Calculated properties

## InZnAsTe in R3m, #160
r²SCAN with spin-orbit coupling results
r2SCAN k-linear spin-splitting coefficient at the CBM: 0.47 eV Å
Rashba character of the spin texture around the conduction band minimum in r²SCAN: 100 %
single-axis share of the spin texture at the conduction band minimum in r²SCAN: 50 %
overall single-axis fraction of the CBM spin texture (r2SCAN): 50 %
valley splitting energy at the top of the valence band with the r2SCAN meta-GGA: 0.000 meV